Crystal; Space group; Case; Functional; Remark; Result
monoclinic ordered Sc₀.₇₅In₀.₂₅N; No. 12; neutral scandium vacancy defect (Vac_Sc) (site 2 of 4), simulation box of 32 atoms; r2SCAN+D3(BJ)-ATM; doubtful: the moment doesn't fit the electron count, so bands are partly filled on this k-mesh; "calculated widest gap in the density of states around E_F 1.282 eV; calculated occupied-unoccupied gap 0.000 eV"
tetragonal CdFeO₂ (cadmium iron oxide); No. 98; -; DFT-PBE; -; "density of electronic states g(E) within roughly 0.4 eV on either side of the Fermi level 0.510 states/eV per atom; DOS spin polarization near E_F -57.80 %; largest local magnetic moment (spin contribution) 2.389 μ_B"
orthorhombic ordered Si₁.₅Ge₀.₅C; No. 25; neutral silicon vacancy defect (Vac_Si) (site 2 of 4), simulation box of 24 atoms; DFT-PBEsol; -; largest atomic shift in the host crystal 0.410 Å
tetragonal ZrOS; P4/nmm; (100) surface, 3.6 Å film; DFT-PBE; -; ionisation energy 6.4 eV